DFT results

rhombohedral calcium cyanamide (CaCN<sub>2</sub>) (R-3m); optB86b-vdW; density 2.32 g/cc; formation energy with respect to competing phases -409 meV per atom; vs lab value: density 2.29 g/cm³ (given as specific gravity)
NiVO4 (C2/c); HSE06 hybrid DFT; calculated minimum direct band gap 2.19 eV; density 4.30 g/cc; formation energy with respect to competing phases 161 meV per atom